First-principles data

r²SCAN+rVV10 predicts that the reaction O-[C4H12NSi]* + MoOCl4 → O-MoCl4(O[C4H12NSi])* at a full inhibitor layer of bis(dimethylamino)dimethylsilane (bound by SiMe2(NMe2)2 + H* → SiC4H12N* + C2H7N; 2.1 per nm²) on amorphous SiO2 with 4.1 OH per nm² (1.45 nm² cell) (remark: one patch of a glass that a learned potential made; the slab has a lower form) has a shorter of the two reacting Si-O distances at the TS of 1.69 Å, a longer reacting Si-O distance at the transition state of 2.10 Å and a reacting Mo-O distance at the transition state of 2.44 Å. r²SCAN+rVV10 predicts that the reaction N-[C2H6ClSi]* + MoO2Cl2 → N-MoOCl2(O[C2H6ClSi])* at a full inhibitor layer of dichlorodimethylsilane (bound by SiMe2Cl2 + H* → SiC2H6Cl* + HCl; 2.6 per nm²) on amorphous Si$_3$N$_4$ with surface densities of 4.3 NH$_2$ and 4.3 NH per nm² (1.16 nm² cell) (remark: an unconfirmed saddle; one patch of a glass that a learned potential made; the slab has a lower form) has a reacting Si-O distance at the transition state of 1.73 Å, a reacting Mo-N distance at the transition state of 2.17 Å and a reacting Si-N distance at the transition state of 2.17 Å. r²SCAN+rVV10 gives the reaction O-[C6H15Si]* + MoO2Cl2 → O-MoOCl2(O[C6H15Si])* at a full inhibitor layer of butyl(dimethylamino)dimethylsilane (bound by SiMe2(nBu)(NMe2) + H* → SiC6H15* + C2H7N; 2.7 per nm²) on amorphous Al2O3 with 7.2 OH per nm² (1.11 nm² cell) (remark: an unconfirmed saddle; one patch of a glass that a learned potential made; the slab has a lower form) a shorter of the two reacting Si-O distances at the TS of 1.65 Å, a longer reacting Si-O distance at the transition state of 3.16 Å and a reacting Mo-O distance at the transition state of 2.89 Å.